Computed values

The reaction Ru(EtCp)2 → C14H17Ru* + H* (by C-H scission; Ru(EtCp)2 = bis(ethylcyclopentadienyl)ruthenium) on bare WC(0001), ending in W (0.88 nm² cell) was studied in RPBE//r2SCAN+rVV10 (remark: r2SCAN+rVV10 missed its lab check on barriers; crowded by its periodic images; the adsorbed molecule has a nearly broken bond), where its barrier height measured from the adsorbed state equals 0.49 eV.

Within PBEsol ΔSCF on r2SCAN+rVV10 geometries, a C atom (in C6H13S; bonded to 3 H and C) of reacted HexSH (split into C6H13S (on Mo) and H (on Mo)) on Mo(110) with half a monolayer of O adsorbed at three-fold hollows in a (2×1) pattern (coverage 0.89 per nm²) (remark: its lab check passed, but had no case like this; other products may be lower; the hole is probably overscreened in this small cell) is found to have a C 1s binding energy (referenced to the Fermi level, calibrated to one measured line) of 284.41 eV.

Within r2SCAN+rVV10, the reaction O-H* + GeCl4 → O-GeCl3* + HCl (first ligand exchange) on α-cristobalite SiO2(101) with 4.9 single silanols per nm² (1.63 nm² cell) is found to have a length of the new germanium–oxygen bond in the reaction product of 1.74 Å.

Within scalar-relativistic PBE0, an isolated pair of neutral Cu and Ga atoms (lowest electronic state found, relative to the separate atoms) (remark: not checked against measurements) is found to have an interaction potential at an internuclear distance of 0.6 Å of 770.3 eV, an interaction potential at an internuclear distance of 0.7 Å of 451.5 eV, an interaction potential at an internuclear distance of 0.8 Å of 268.2 eV, an interaction potential at an internuclear distance of 0.9 Å of 163.2 eV, an interaction potential at an internuclear distance of 1 Å of 98.18 eV and an interaction potential at an internuclear distance of 1.1 Å of 59.15 eV.